First-principles data

* tetragonal Mn5 Si2 (P41212): DFT-r2SCAN 11 component of the elastic stiffness tensor in Voigt notation 215 GPa, 12 component of the elastic stiffness tensor in Voigt notation 24.4 GPa, 13 component of the elastic stiffness tensor in Voigt notation 40.6 GPa, 33 component of the elastic stiffness tensor in Voigt notation 199 GPa, 44 component of the elastic stiffness tensor in Voigt notation 67.6 GPa, 66 component of the elastic stiffness tensor in Voigt notation 78.8 GPa
* tetragonal Ag1 Ca1 Pd2 (P4/mmm): DFT-r2SCAN 11 component of the elastic stiffness tensor in Voigt notation 136 GPa, 12 component of the elastic stiffness tensor in Voigt notation 70.1 GPa, 13 component of the elastic stiffness tensor in Voigt notation 81.8 GPa, 33 component of the elastic stiffness tensor in Voigt notation 136 GPa, 44 component of the elastic stiffness tensor in Voigt notation 55.8 GPa, 66 component of the elastic stiffness tensor in Voigt notation 47.7 GPa
* orthorhombic Al1 O1 Ti3 (Cmcm): DFT-r2SCAN 11 component of the elastic stiffness tensor in Voigt notation 270 GPa, 12 component of the elastic stiffness tensor in Voigt notation 111 GPa, 13 component of the elastic stiffness tensor in Voigt notation 114 GPa, 22 component of the elastic stiffness tensor in Voigt notation 264 GPa, 23 component of the elastic stiffness tensor in Voigt notation 88.4 GPa, 33 component of the elastic stiffness tensor in Voigt notation 238 GPa
* Cd2TeSe (R3m): r²SCAN+rVV10 11 component of the elastic stiffness tensor in Voigt notation 70.4 GPa, 12 component of the elastic stiffness tensor in Voigt notation 37.5 GPa, 13 component of the elastic stiffness tensor in Voigt notation 33.8 GPa, 33 component of the elastic stiffness tensor in Voigt notation 74.9 GPa, 44 component of the elastic stiffness tensor in Voigt notation 11.8 GPa, 14 component of the elastic stiffness tensor in Voigt notation -5.9 GPa
* tetragonal Ni3 Sc1 Ti2 (P4/mmm): DFT-r2SCAN 11 component of the elastic stiffness tensor in Voigt notation 213 GPa, 12 component of the elastic stiffness tensor in Voigt notation 126 GPa, 13 component of the elastic stiffness tensor in Voigt notation 94.1 GPa, 33 component of the elastic stiffness tensor in Voigt notation 252 GPa, 44 component of the elastic stiffness tensor in Voigt notation 43.0 GPa, 66 component of the elastic stiffness tensor in Voigt notation 60.4 GPa
* hexagonal Mo1 Se6 Te2 W3 (P-6m2): r²SCAN+rVV10 11 component of the elastic stiffness tensor in Voigt notation 184 GPa, 12 component of the elastic stiffness tensor in Voigt notation 38.3 GPa, 13 component of the elastic stiffness tensor in Voigt notation 11.2 GPa, 33 component of the elastic stiffness tensor in Voigt notation 47.7 GPa, 44 component of the elastic stiffness tensor in Voigt notation 16.4 GPa
* AgZnBi (C2/m): r²SCAN+rVV10 44 component of the elastic stiffness tensor in Voigt notation 20.5 GPa, 55 component of the elastic stiffness tensor in Voigt notation 19.2 GPa, 66 component of the elastic stiffness tensor in Voigt notation 21.7 GPa, 15 component of the elastic stiffness tensor in Voigt notation 11.5 GPa, 25 component of the elastic stiffness tensor in Voigt notation -8.2 GPa, 35 component of the elastic stiffness tensor in Voigt notation -5.9 GPa
* triclinic Bi2 Cr1 Mn1 O6 (P1): r²SCAN+U 24 component of the elastic stiffness tensor in Voigt notation -24.5 GPa, 25 component of the elastic stiffness tensor in Voigt notation 1.9 GPa, 26 component of the elastic stiffness tensor in Voigt notation -3.7 GPa, 34 component of the elastic stiffness tensor in Voigt notation -22.9 GPa, 35 component of the elastic stiffness tensor in Voigt notation -7.1 GPa, 36 component of the elastic stiffness tensor in Voigt notation -0.9 GPa
* Nb3P (P42/n): DFT-r2SCAN 11 component of the elastic stiffness tensor in Voigt notation 277 GPa, 12 component of the elastic stiffness tensor in Voigt notation 184 GPa, 13 component of the elastic stiffness tensor in Voigt notation 158 GPa, 33 component of the elastic stiffness tensor in Voigt notation 281 GPa, 44 component of the elastic stiffness tensor in Voigt notation 87.3 GPa, 66 component of the elastic stiffness tensor in Voigt notation 122 GPa
* MnCoCuZn (F-43m): DFT-r2SCAN 11 component of the elastic stiffness tensor in Voigt notation 176 GPa, 12 component of the elastic stiffness tensor in Voigt notation 123 GPa, 44 component of the elastic stiffness tensor in Voigt notation 121 GPa
* ZrGe2 (Fddd): DFT-r2SCAN 11 component of the elastic stiffness tensor in Voigt notation 238 GPa, 12 component of the elastic stiffness tensor in Voigt notation 31.2 GPa, 13 component of the elastic stiffness tensor in Voigt notation 83.0 GPa, 22 component of the elastic stiffness tensor in Voigt notation 230 GPa, 23 component of the elastic stiffness tensor in Voigt notation 37.6 GPa, 33 component of the elastic stiffness tensor in Voigt notation 316 GPa
* orthorhombic B4 Ce1 Cr1 (Pbam): DFT-r2SCAN 11 component of the elastic stiffness tensor in Voigt notation 474 GPa, 12 component of the elastic stiffness tensor in Voigt notation 41.8 GPa, 13 component of the elastic stiffness tensor in Voigt notation 99.5 GPa, 22 component of the elastic stiffness tensor in Voigt notation 484 GPa, 23 component of the elastic stiffness tensor in Voigt notation 98.2 GPa, 33 component of the elastic stiffness tensor in Voigt notation 350 GPa
* C4H4F3LiO6S (P21/c): r²SCAN+rVV10 44 component of the elastic stiffness tensor in Voigt notation 3.4 GPa, 55 component of the elastic stiffness tensor in Voigt notation 8.7 GPa, 66 component of the elastic stiffness tensor in Voigt notation 7.2 GPa, 15 component of the elastic stiffness tensor in Voigt notation -2.6 GPa, 25 component of the elastic stiffness tensor in Voigt notation -1.2 GPa, 35 component of the elastic stiffness tensor in Voigt notation 0.2 GPa
* triclinic C13H12Br2N4OPb (P-1): r²SCAN+rVV10 11 component of the elastic stiffness tensor in Voigt notation 29.4 GPa, 12 component of the elastic stiffness tensor in Voigt notation 14.6 GPa, 13 component of the elastic stiffness tensor in Voigt notation 15.3 GPa, 22 component of the elastic stiffness tensor in Voigt notation 26.5 GPa, 23 component of the elastic stiffness tensor in Voigt notation 20.1 GPa, 33 component of the elastic stiffness tensor in Voigt notation 27.2 GPa
* monoclinic Ga4 Ge1 S7 (Pc): DFT-r2SCAN 44 component of the elastic stiffness tensor in Voigt notation 21.3 GPa, 55 component of the elastic stiffness tensor in Voigt notation 14.7 GPa, 66 component of the elastic stiffness tensor in Voigt notation 17.2 GPa, 15 component of the elastic stiffness tensor in Voigt notation -1.2 GPa, 25 component of the elastic stiffness tensor in Voigt notation -0.4 GPa, 35 component of the elastic stiffness tensor in Voigt notation -3.5 GPa
* hexagonal Ba3 C3 N3 Ru1 (P63/m): DFT-r2SCAN 11 component of the elastic stiffness tensor in Voigt notation 81.2 GPa, 12 component of the elastic stiffness tensor in Voigt notation 50.8 GPa, 13 component of the elastic stiffness tensor in Voigt notation 15.1 GPa, 33 component of the elastic stiffness tensor in Voigt notation 113 GPa, 44 component of the elastic stiffness tensor in Voigt notation 9.6 GPa